First-principles data

According to r²SCAN, W incorporated on the Bi sublattice in PtBiTe in P213, cubic (25% W doping) has a cell parameter a of 6.698 Å, an average nearest-neighbor distance at the 4-coordinate dopant site of 2.518 Å and a relative change in volume per atom of -1.226 %.
At the GGA-PBEsol level, H incorporated on the O sublattice in RuO2 in Pa-3, cubic (substituted fraction x = 1/16) shows a cell parameter a of 4.809 Å, an average nearest-neighbor distance at the 3-coordinate dopant site of 1.973 Å and a relative change in volume per atom of -0.507 %.
According to r²SCAN, Se incorporated on the N sublattice (next to 6 Sc) in YSc2N3 in P4/mmm, tetragonal (8.33% Se doping) has a cell parameter a of 3.371 Å, a c of 14.08 Å, an average nearest-neighbor distance at the 6-coordinate dopant site of 2.434 Å and a relative change in volume per atom of 5.523 %.
According to r²SCAN, GaB2As3 in P3m1 has a cell parameter a of 3.587 Å and a c of 17.84 Å.